The recoil ejection of P from the surface of bare InP(110) (kick along the outward normal to the P atom, which has 3 P-In bonds to the surface and lies 0.01 Å below the highest atom, 1.47 nm² cell at 0 K, one trajectory after a recoil of 6.791 eV) was studied in r²SCAN molecular dynamics, where its normal kinetic energy of the P atom at 8.34 fs equals 6.07 eV, its normal kinetic energy of the P atom at 17.64 fs equals 4.45 eV, its normal kinetic energy of the P atom at 26.81 fs equals 3.02 eV, its normal kinetic energy of the P atom at 40.29 fs equals 1.87 eV, its normal kinetic energy of the P atom at 56.26 fs equals 1.25 eV and its normal kinetic energy of the P atom at 77.59 fs equals 0.88 eV.

An O atom (bonded to 3 In and 1 Zn; 2.70 Å from the defect) at an O vacancy holding one H (charge -1; as H on metal; the missing O was bonded to 3 In and 1 Zn; nearest metals Zn at 2.1 Å, In at 2.3 Å, In at 2.5 Å, In at 2.5 Å and In at 2.8 Å) in InGaZnO4 (amorphous, low density, 5.53 g/cm³) was studied in LAK on r²SCAN geometries (remark: such values missed their lab check; a learned potential made the glass; it may ionize in a larger cell; metals trap two of the electrons, and in HSE06 such forms are almost never as stable as charge +1), where its C_Q(¹⁷O) equals -2.61 MHz.

the transition state of the gas-phase abstraction AlCl3 + GeH3 → AlCl2 + GeH3Cl (doublet path) was studied in ωB97X-D3(BJ), where its Al-Cl distance (breaking bond) equals 2.21 Å, its bond order (Mayer) of the Al–Cl bond undergoing cleavage equals 0.91, its length of the forming Ge–Cl bond equals 2.48 Å and its MBO(Ge···Cl) for the bond being formed equals 0.46.

Within r²SCAN+rVV10 on r²SCAN geometries, interstitial Ge in amorphous La2O3 (Fermi level at the middle of the band gap) (remark: not checked against measurements; a learned potential made the glass) is found to have an energetically favored charge state of 2 e.

Within r2SCAN, NbC (Fm-3m) (in tension along [100], other stresses relaxed) is found to have a deformation energy ΔE at 1% strain in tension of 2.2 meV atom⁻¹, a deformation energy ΔE at 2.5% strain in tension of 12.8 meV atom⁻¹ and a deformation energy ΔE at 5% strain in tension of 45.9 meV atom⁻¹.

A neutral Y atom on Al's site in H-covered AlN(000-1) (H on three top atoms in four, 1.00 nm² cell) was studied in r²SCAN+rVV10 (remark: includes a rearrangement of the surface; charges from the smooth valence density), where its Bader charge of the Y atom (in the fourth atomic layer) equals 1.97 e.

SiF2I2 adsorbed on Si/Ti-terminated Ti5Si3(0001) was studied in detailed balance with unit sticking on optB88-vdW//rev-vdW-DF2 (remark: the same calculation in rev-vdW-DF2 missed its lab check on binding energies; the program warned about an electronic state; an adsorbate has partly split), where its desorption rate constant at 200 °C, log10(k/s⁻¹) equals -10.9, its desorption rate constant at 300 °C, log10(k/s⁻¹) equals -6.0 and its desorption rate constant at 400 °C, log10(k/s⁻¹) equals -2.7.

a near-interface In vacancy at Al2O3 on In-terminated InP(001) (6.5 Å from interface 1 toward the InP bulk, top cation-terminated (001) InP/Al2O3 boundary, bonds to 4 P) was studied in HSE06 (remark: one site in one model; one charge is only metastable; the defect moves or rebonds away from this site; this method missed its lab check), where its 0/-1 trap level above the InP valence band edge equals 1.35 eV, its conduction band minimum of InP minus the (0/-1) charge transition level equals -0.03 eV, its (0/-1) charge transition level above the a-Al2O3 VBM equals 3.13 eV and its energy from the 0/-1 transition level up to the amorphous Al2O3 CBM equals 2.31 eV.

The Rh_Al defect in zinc-blende aluminum phosphide was studied in r²SCAN with HSE06 band edges (remark: less sure for a partly filled d or f shell), where its (0/−) level relative to the valence band maximum equals 1.67 eV and its (0/−) level's depth below the conduction band minimum equals 0.61 eV.

The F_O-Vac_O complex in zircon-type ZrSiO4 (charge -2, spin 1/2, about Cs symmetry, nucleus: Zr with 7 O at 2.23 to 2.79 Å and 1 Si at 2.52 Å, with the most spin) was studied in DD-PBE0 on HSE06 geometries (remark: hardly checked against measurements for such a metal; much of the isotropic part may be the PAW potential's error; the isotropic part is numerically unsure by about 3 MHz; the orbital term is left out, and may be large; the isotropic part lacks core polarization), where its isotropic component of the ⁹¹Zr hyperfine tensor equals 95.6 MHz.

OH⁻-induced Si–Si cleavage of Si(OH)3-SiH2SiH3 in water (cluster model for Si) (associative pathway, 3 additional explicit waters, etchant concentration 1 mol/L) was studied in r²SCAN-D4/SMD//B3LYP-D4 (remark: this method missed its lab check), where its ΔG(separated reactants → reactant complex) at 25 °C equals -23.8 kJ mol⁻¹, its ΔG of TS1 for Si-O bond formation at 25 °C with respect to the separate reactants equals 26.8 kJ mol⁻¹, its relative free energy ΔG of the adduct IM1 at 25 °C (separated reactants taken as zero) equals 6.9 kJ mol⁻¹, its ΔG_TS2 (Si-Si breaking, T = 25 °C, relative to the free reactants) equals 13.8 kJ mol⁻¹, its Gibbs free energy change at 25 °C from the separated reactants to the second intermediate, with the bond broken and a new group bonded to the central atom equals -34.2 kJ mol⁻¹ and its G_rel of the 3rd TS (H transfer, T = 25 °C, zero at separated reactants) equals -33.5 kJ mol⁻¹.

A surface O atom (bonded to 2 Ga, and to Al of the adsorbate; level with the adsorbate-free surface's top heavy atom) beside reacted AlCl3 (split into AlCl2 (on Ga and O) and Cl (on Ga)) on bare (010)-oriented β-Ga2O3 surface (0.73 nm⁻² coverage) was studied in PBEsol ΔSCF on r²SCAN+rVV10 geometries (remark: its lab check passed, but had no case like this; the surface is metastable, as it has a lower form; other products may be lower), where its O 1s binding energy (referenced to the vacuum level of the adsorbate-free surface, calibrated to one measured line) equals 537.15 eV and its O 1s core-level shift with respect to the substrate line equals 0.73 eV.